Calculations on an isolated slab of 2 cation layers cleaved from bulk brookite TiO₂ parallel to (210) (indexed on a 9.2 × 5.4 × 5.1 Å cell, bare) with PBEsol on r2SCAN+rVV10 geometries (remark: not checked against measurements; these methods wrongly put other TiO2 phases below rutile) yield an energy relative to the bulk rutile (P42/mnm) phase of 346.2 meV per cation and an energy of the crystal that it was cut from relative to the bulk rutile (P42/mnm) phase of -41.9 meV per cation.